DFT results

| Compound | System | Functional | Remark | IR intensity per cell from the dynamic dipole normal to the surface [km/mol] |
|---|---|---|---|---|
| otherwise hydrogen-saturated 2×1 silicon (001) surface | band of the Si-H stretch of SiH bonded to Cl and two Si (one mode per cell) at the reacting site before the step Cl* + H* → HCl(g) (with one atom from each of two neighbouring top atoms that aren't dimerised (SiH-Cl and GeH-H); each site atom also has an outer H), 2.4 nm² cell | rev-vdW-DF2 | not checked against measurements | 0.0 |
| bare α-quartz SiO2(0001), closed by siloxane bridges | band of the rock of CH3 bonded to C (mixed with the C-C stretch of CH3 bonded to C; N-C stretch of CH2 bonded to C and N; the 3rd highest in wavenumber of 4 such; 3 modes per cell) at the reacting site after the step Hf(NEtMe)4 → Hf(NEtMe)3* + NEtMe*, 1.4 nm² cell | r2SCAN+rVV10 | not checked against measurements; the product may have lower forms | 80 |